Computed values

Task: estimate the harmonic transition-state theory on rev-vdW-DF2 result for the reaction Ir(EtCp)(chd)* → Ir(cyclo[CH2CHCHCHCHCH])(EtCp)* + H* on Ir(111) precovered with 3.7 NH per nm² (1.61 nm² cell, chd: 1,3-cyclohexadiene) (remark: this method missed its lab check on clean surfaces' barriers; the layer has a lower arrangement that the search missed; the search may have missed a lower arrangement of the layer; may be too fast, as any rise to the separated fragments isn't counted).
Answer: log10 of the forward rate coefficient in s⁻¹ at 200 °C 3.9, log10 of the forward rate coefficient in s⁻¹ at 300 °C 5.5 and log10 of the forward rate coefficient in s⁻¹ at 400 °C 6.6

Q: What does r2SCAN molecular dynamics give for one impact of a neutral 50 eV Ar atom on SiO2 (amorphous, 1.4 free OH/nm²) (angle of incidence 30° (normal = 0°), 1.65 Å from O 0.6 Å below the top and 1.90 Å from Si 1.2 Å below the top, 0 K, depth below the topmost host atom, negative for positions above it) (remark: one trajectory, not a mean; a learned potential made the glass)?
A: The projectile KE after 348.5 fs is 1.66 eV.

Q: What does ωB97M-V/SMD//B3LYP-D4 give for the seventh intermediate in the aqueous cleavage of the Si-N bond of Si(NH2)2-NH in the ring Si(NH2)2NH(SiH2NH)3 (a cluster model of silicon nitride) by water (helped by H3PO4) (3 further explicit waters, etchant at 1 mol/L, associative path; at this point: adduct)?
A: The Wiberg bond index of the Si–N bond to the leaving group is 0.45, the IAO partial charge of the central Si is 1.73 e, the IAO partial charge of the leaving nitrogen atom is -0.95 e and the Wiberg bond index (WBI) for the new Si-O bond is 0.71.

Task: estimate the r2SCAN+rVV10 result for (Be, Sn)-codoped AlN in the rocksalt structure (4.17% and 4.17% of cation sites, respectively) (fully relaxed, single Al44Be2Sn2N48 SQS).
Answer: cell volume normalized per cation site 16.74 Å3

Q: What does DD-PBE0 on HSE06 geometries give for Ta on Si's site in 4H-SiC (space group P63mc) (4H polytype, charge 0, spin 1/2, on the quasi-cubic site of Si, about C1 symmetry, nucleus: Si with 4 C at 1.87 to 1.91 Å, 2.99 Å from the atom with the most spin) (remark: not fully relaxed)?
A: The net unpaired spin inside the atomic Voronoi polyhedron is 0.019 electrons.

Task: estimate the rev-vdW-DF2 with HSE06 band edges result for the point defect Sn_Sb in ordered Ga0.5Al0.5Sb (space group P-4m2) (ordered structure, atoms exchanged with the bulk elements) (remark: not checked against measurements).
Answer: midgap formation energy 0.69 eV and favoured charge state with the Fermi energy at the middle of the band gap -1 e

Task: estimate the r2SCAN ΔSCF on HSE06 geometries result for a Zr atom (bonded to 6 O at 1.98 to 2.21 Å; 4.4 Å from the defect's centre; 4.9 Å into the amorphous Hf0.5Zr0.5O2 from the SiO2/Hf0.5Zr0.5O2 interface nearest the channel's upper face) at interstitial H (charge +1; 4.9 Å into the amorphous Hf0.5Zr0.5O2 from the SiO2/Hf0.5Zr0.5O2 interface nearest the channel's upper face) in a stack of Hf0.5Zr0.5O2/SiO2 on a (001)-oriented silicon substrate (remark: atoms' shifts narrowly missed their lab check; one small model of the interface; a final state kept from drawing electrons into an empty level).
Answer: zirconium 3d binding energy minus its average over the interior of the amorphous Hf0.5Zr0.5O2 lacking the defect 0.01 eV

Task: estimate the r2SCAN+rVV10 result for a surface O atom (bonded to H and Ga, and to Zn of the adsorbate; level with the adsorbate-free surface's top heavy atom) beside the adsorbed product of the step O-H* + ZnEt2 → O-ZnEt* + C2H6 on GaAs(110), with one OH on each top Ga and one H on each top As (coverage 0.74 per nm²) (remark: the surface is metastable, as it has a lower form; the product may have lower forms).
Answer: O–H bond length 0.96 Å, O–Ga bond length 1.85 Å and O(surface)-Zn(adsorbate) bond distance 2.21 Å

Q: What does LAK on r2SCAN geometries give for an O atom (bonded to 1 In and 3 Zn at 1.96 to 2.19 Å) in amorphous 1:1:4 indium-gallium-zinc oxide (quenched sample no. 5, free of defects) (remark: such values missed their lab check; a learned potential made the glass)?
A: The C_Q(¹⁷O) is -1.84 MHz.

Task: estimate the DLPNO-CCSD(T)/CBS//B3LYP-D4 plus ωB97M-V/SMD solvation result for the aqueous reaction HF + SiF3(CF3) → CHF3 + SiF4 (undissociated molecules at 1 mol/L in pure water, no explicit solvent) (remark: checked against only a few measurements; the continuum hydrates HF too weakly).
Answer: Gibbs free energy of reaction at 25 °C -187.6 kJ/mol

Q: What does LDA on rescaled PBEsol geometries give for the A step (close-packed, with a square microfacet) on the (111) surface of Co (space group Fm-3m) (unreconstructed, one layer high, from the vicinal (112) surface with terraces 5.7 Å wide) (remark: such dipoles came out smaller than the few measured ones)?
A: The step dipole per period along the edge (positive values lower the work function) is 0.189 D.

Task: estimate the HSE result for Rh on Mg's site in MgO (space group Fm-3m) (charge 0, spin 1/2, about D4h symmetry, nucleus: Rh with 6 O at 2.12 to 2.28 Å, part of the defect and with the most spin) (remark: transition-metal guests' couplings missed their lab check; the orbital term is left out, and may be large).
Answer: smallest-magnitude principal value of the ¹⁰³Rh hyperfine tensor -4.21 MHz, intermediate-magnitude principal value of the ¹⁰³Rh hyperfine tensor 74.3 MHz, largest-magnitude eigenvalue of the ¹⁰³Rh hyperfine tensor A 74.3 MHz and core-polarisation contribution to the isotropic ¹⁰³Rh hyperfine constant 16.0 MHz

Q: What does r2SCAN+rVV10 give for the reaction Al-O + HBr → Al-Br + H-O of one molecule with one Al-O bond in amorphous Al2SiO5 (at one 1.91 Å bond picked as typical, with the attacked Al bonded to 6 O, and the leaving O to 3 Al at angles of 95° and 164° to the bond) (remark: this method missed its lab check on reaction energies; a learned potential made the glass; other bonds change too; the search is unsure in glasses with a metal; the molecule falls apart with no barrier)?
A: The ΔEr with respect to the isolated gas molecule and the empty glass host (exothermic if < 0) is 1.62 eV.

Task: estimate the r²SCAN result for an O atom (bonded to 1 In and 3 Zn; 3.62 Å from the defect) at an O vacancy (charge 0; the missing O was bonded to 4 Zn; nearest metals Zn at 1.6 Å, Zn at 1.8 Å, Zn at 1.8 Å, Zn at 2.2 Å and Zn at 2.7 Å) in amorphous indium zinc oxide with an atomic In:Zn ratio of 1:5 (remark: not checked against measurements; a learned potential made the glass; it may ionize in a larger cell; with the core hole its sign may differ).
Answer: initial-state ΔBE(O 1s) vs. the O mean in the defect-free film 0.13 eV and initial-state O 1s core-level shift (CLS) from the same atom's binding energy in the pristine structure -0.08 eV

Task: estimate the r2SCAN+rVV10 result for W(CO)6 on the unpassivated (10-10) face of wurtzite ZnO (molecular adsorption, coverage 0.75 nm⁻²).
Answer: shortest bond from adsorbate W to surface Zn 2.87 Å, shortest bond from adsorbate O to surface Zn 2.05 Å, shortest bond from adsorbate C to surface O 1.37 Å, largest change in W-C bond length on adsorption 0.195 Å and largest change in C-O bond length on adsorption 0.100 Å

Task: estimate the transition-state theory on r2SCAN+rVV10 result for the reaction Sn-O + H2 → Sn-H + H-O of one molecule with one Sn-O bond in ZnSnO3 with an amorphous structure (one site selected for a low-lying product, d(Sn–O) = 1.96 Å, attacked Sn with 5 O neighbors, leaving O with 1 Sn and 2 Zn, ∠ at O = 110° and 112° from this bond) (remark: not checked against measurements; a learned potential made the glass; other bonds change too; the search is unsure in glasses with a metal; reducing the cations instead may be far more favourable; the attacked bond doesn't fully break; no tunnelling or back reaction).
Answer: common logarithm of the rate constant in s⁻¹ at T = 400 °C, given a molecule neighboring the bond 5.9, log10(r/s⁻¹) for the per-bond rate r at 400 °C and an equilibrium gas pressure of 1 bar -5.6, common logarithm of the rate constant in s⁻¹ at T = 900 °C, given a molecule neighboring the bond 8.8 and log10(r/s⁻¹) for the per-bond rate r at 900 °C and an equilibrium gas pressure of 1 bar -0.3